Calculations on Ce2AlVO6 (P21/c) with r²SCAN+U yield a shear modulus of 94 GPa and a modulus of elasticity of 241 GPa.